Computed values

When a neutral As vacancy in CuAu-ordered InAlAs2 in P-4m2 (32-atom cell) is calculated with HSE03 (remark: doubtful: the step to a band edge, which was taken from another method's bands, may not hold here), the computed gap between filled and empty levels is 0.000 eV.